CaAg2SnSe4 (I-42m) by HSE06 → theoretical band-gap energy 1.60 eV
In4Al2P5As (P3m1), -0.8% biaxial strain in the (0001) plane by vdW-DF-C09 → theoretical band-gap energy 0.90 eV
monoclinic Al7Co2NiRu4 (No. 12) by PBEsol → K0 205 GPa
TaPt3S3Se5 (P3m1) by r²SCAN+D3(BJ) → average volume per atom 20.8 Å3/atom
hexagonal Co2Ga3V3 (No. 189) by PET-OMat-S (machine-learned potential) → formation energy from the elements -0.22 eV/atom
rhombohedral N8SiSn5 (No. 166) by PBEsol → average volume per atom 12.3 Å3/atom
CdI2-type zirconium ditelluride by HSE06+D3(BJ) → electronic density of states near the Fermi level (within about 0.2 eV) 0.135 states/eV per atom
monoclinic tin monosulfide (No. 11), lattice fixed to that of SnSe by M06-SX → theoretical smallest valence-to-conduction band gap at the same k-point 1.852 eV, mh* (harmonic average over directions) 0.316 mₑ [observed: unstrained SnS (orthorhombic, Pnma): smallest direct gap 1.3 eV, hole mass 0.95 m_e (density-of-states)]
orthorhombic Cs2S2Se (No. 36), uniaxially strained by -1% along [001] by r2SCAN → CBM effective mass 0.62 mₑ
tetragonal Au3Sb4Sr2Zr (No. 115) by PBEsol (remark: without LO-TO splitting) → maximum zone-center phonon frequency (no LO-TO splitting) 209 cm^-1
rhombohedral Be3CdMg3S7 (No. 160) by PET-OMAD-S (machine-learned potential) → K0 67 GPa
InAl4PSb4 (I-4) by PBEsol → formation energy from the elements -0.18 eV/atom
tetragonal AuRu5 (No. 123), lattice fixed to that of Pt5Au by r2SCAN → C33 197.3 GPa, C44 62.32 GPa, isotropic Poisson ratio (VRH) 0.264, longitudinal sound speed in the polycrystalline material 4.482 km s⁻¹, isotropic aggregate VS 2.538 km s⁻¹, Debye temperature from elastic constants 336.0 K
tetragonal Au4HfSc5 (No. 123) by HSE06 → electronic density of states near the Fermi level (within about 0.2 eV) 0.548 states/eV per atom
Fe6CN2 (P-31m), at 20 GPa by PBEsol → c 4.304 Å, mass density 8.231 g/cm3, average nearest-neighbor distance 1.853 Å, minimum distance from N to its nearest neighbors 1.852 Å, distance from nitrogen to the furthest atom in its first coordination sphere 1.852 Å, dilatation ΔV/V -7.157 %
tetragonal FeP2SrV (No. 119) by r2SCAN (remark: doubtful) → C13 50.34 GPa, C33 98.78 GPa, C44 26.22 GPa, maximum spin magnetic moment on a single atom 2.716 μB, isotropic Poisson ratio (VRH) 0.292, longitudinal sound speed in the polycrystalline material 5.074 km s⁻¹